First-principles data

[PBEsol] tetragonal Cu₂NiTaTi (space group P4/nmm), -2.4% biaxial strain in the (110) plane: near-Fermi-level density of states (DOS, window half-width ≈ 0.2 eV) = 0.577 states/eV per atom, strain-induced change in total energy = 18.30 meV/atom, average in-plane normal stress (+ tensile, − compressive) = -8.755 GPa
[PBEsol+D3(BJ)-ATM] K4WO5 (space group I4), +2% biaxial strain in the (110) plane: average volume per atom = 17 A^3/atom
[PET-OMat-S (machine-learned potential)] Pu2C3-type yttrium sesquicarbide, +2.4% uniaxial strain along [001]: strain-induced change in total energy = 4.964 meV/atom, tension-positive uniaxial stress = 4.627 GPa
[HSE06] orthorhombic GePd₂SiTi₂ (space group Pmc2₁): calculated Eg = 0.0 eV
[rVV10] C10H6S2 (space group P-1): hole effective mass (harmonic mean over directions) = 2.607 m_0
[PET-OMAD-S (machine-learned potential)] rhombohedral Pb₂Rh₃S₂ (space group R3̄m), +1.6% biaxial strain in the (0001) plane, other dimensions held: strain-induced change in total energy = 6.574 meV/atom, average in-plane normal stress (+ tensile, − compressive) = 3.374 GPa
[r2SCAN] tetragonal silver zinc tin sulfide (Ag₂ZnSnS₄) (space group P4̄2m), P-42m order with 33% unlike pairs: calculated Eg = 0.0 eV
[PET-OMAD-S (machine-learned potential)] orthorhombic Hg₄MgSeTe₄ (space group Imm2): average volume per atom = 33 A^3/atom
[SevenNet-l3i5 (machine-learned potential)] tetragonal As₂MoNi₉ (space group P4/mmm), +2.4% biaxial strain in the (110) plane: strain-induced change in total energy = 10.61 meV/atom, average in-plane normal stress (+ tensile, − compressive) = 5.981 GPa
[OFR2] tetragonal Al₄Co₂Cu (space group I4/mmm): near-Fermi-level density of states (DOS, window half-width ≈ 0.2 eV) = 0.720 states/eV per atom
[rVV10] C16H10ZnN4S4 (space group C2): average volume per atom = 12 A^3/atom
[LDA] cubic FeKO₃ (space group Pm3̄m), spins 120° spiral: calculated Eg = 0.0 eV
[r2SCAN+D4] rhombohedral Al₇N₂PSb₄ (space group R3m): near-Fermi-level density of states (DOS, window half-width ≈ 0.4 eV) = 0.104 states/eV per atom
[PBEsol] monoclinic CoNi₃Sn₂Y₄ (space group Cm), -0.5% biaxial strain in the (010) plane: average volume per atom = 19 A^3/atom
[rSCAN] tetragonal HfRb₄Se₄ (space group I4̄2m), on the lattice of Rb4HfS4: calculated Eg = 2.6 eV
[PET-OMat-S+D3(BJ) (machine-learned potential)] monoclinic C₂H₁₂Ga₂N₂ (space group P2₁/c), at 8 GPa: lowest optical phonon frequency at Γ (imaginary shown as negative) = 63.51 cm^-1
[HSE06+D3(BJ)] trigonal GaIn₂SSe₂ (space group P3m1): calculated Eg = 1.4 eV
[DD-RSH-CAM] tetragonal carbon diselenide (CSe₂) (space group P4₂/mnm): calculated Eg = 4.2 eV
[HSE06] trigonal Ba₃MnO₆Sb₂ (space group P3̄m1), at 9 GPa: calculated Eg = 0.0 eV
[LDA] BaZnCdGa2 (space group Imm2): formation energy from the elements = -0.4 eV per atom
[r2SCAN] tetragonal AgGdOTe (space group P4/nmm): lowest optical phonon frequency at Γ (imaginary shown as negative) = 39.89 cm^-1
[r2SCAN] orthorhombic As₃CdCsZn₃ (space group Pmm2): a = 4.235 Å, unit-cell edge length b = 4.309 Å, unit-cell edge length c = 10.77 Å, ρ = 5.627 g/cm³, ⟨dNN⟩ = 2.708 Å
[HSE06] rhombohedral La₂Ni₃Pt (space group R3̄m), on the lattice of Ca2PtNi3: incompressibility = 162 GPa
[r2SCAN] cubic BaBiHgNa (space group F4̄3m), +1.5% biaxial strain in the (111) plane: average volume per atom = 34 A^3/atom